Calculated properties

In6GaAs3Sb4 (space group Cm), at 1 GPa | CHGNet 0.3.0 (machine-learned potential) (remark: without LO-TO splitting) | highest zone-center phonon 162 cm⁻¹
Mg3Zn2SeTe4 (space group R3m) | r²SCAN | density 4.343 g/cm³ | mean distance to the nearest neighbour 2.662 Å | lattice constant a 4.396 Å | lattice constant c 54.35 Å | mean distance from the Mg site to its 4 nearest neighbours 2.740 Å
Hg6ZnS2Se5 (space group R3m), +1.12% shear strain between [0001] and [1-100] | Stillinger-Weber (force field) | energy relative to the unstrained cell 0.190 meV/atom | shear stress 0.196 GPa
Cs2GeF2Cl4 (space group I4/mmm), (001) biaxial strain, ε = +1% | r²SCAN | static dielectric constant 5.8